DFT results

TaSiC₂ (No. 156) was studied in RPBE, where its computed band gap equals 0.00 eV. Within PBEsol, Li₄Ti₂PbSiO₁₀ (No. 115) is found to have a computed band gap of 1.82 eV.